At the GGA-PBEsol level, PdRh3Ni4As2P2 (space group Fmm2) shows a N(E) within ~0.4 eV of EF of 0.357 states/eV per atom.
According to GGA-PBEsol, CoNiIn12 (space group I4/mmm) has a N(E) within ~0.4 eV of EF of 0.547 states/eV per atom.